DFT results

When tetragonal Cu2O4SnZn (space group I-42m, #121) is calculated with r2SCAN+rVV10, the mass per unit volume is 6.69 g cm⁻³, the energy above the convex hull of competing phases is 345 meV per atom, the cohesive energy is 4.11 eV per atom and the electronic density of states at the Fermi level N(EF) is 0.24 per eV per atom.

We ran r²SCAN on tetragonal FeNb2 (space group I41/amd, #141) and found that its mass per unit volume is 8.26 g cm⁻³, its energy above the convex hull of competing phases is 179 meV per atom, its cohesive energy is 5.68 eV per atom and its electronic density of states at the Fermi level N(EF) is 0.98 per eV per atom.